formula; case; theory; remark; result
N2* on Al/Cu-terminated η2-CuAl(001), Miller indices in the b < c < a setting; -; rev-vdW-DF2; -; "nearest surface Al distance from adsorbate N 2.05 Å; nitrogen–nitrogen bond length in the adsorbate 1.11 Å"
pyridine adsorbed on hydroxylated α-Al2O3(1-102), with 4.1 terminal OH and 4.1 bridging OH per nm²; coverage 0.82 per nm², intact; r2SCAN+rVV10; -; "minimum N-Al distance between adsorbate N and surface Al 2.03 Å; largest C-N bond length change, adsorbed minus free molecule 0.011 Å"
atomic N adsorbed on AlN(0001), with three F for every four top Al atoms; coverage 1.00 per nm²; r2SCAN+rVV10; "the slab has an unscreened polarization field; a bond of the surface opens"; "minimum N-Al distance between adsorbate N and surface Al 1.89 Å; d(N_ads–N_surf), shortest 1.44 Å"